Computed values

Within r2SCAN + T-matrix and Boltzmann transport, gallium on the carbon site in 4H-SiC (4H polytype, hexagonal (h) C site, charge +1, 2 unpaired electrons, no free-carrier scattering, 1e20 defects/cm³, averaged over directions) (remark: this method missed its lab check on dopants that give free carriers; the defect's scattering is probably a little low; leaves out scattering by the defect's spin or reorientation) is found to have a 300 K lattice thermal conductivity with phonon MFPs boundary-limited to 20 nm of 21.7 W m-1 K-1, a 300 K lattice thermal conductivity with phonon MFPs boundary-limited to 100 nm of 40.3 W m-1 K-1 and a 300 K lattice thermal conductivity with phonon MFPs boundary-limited to 1000 nm of 62.6 W m-1 K-1.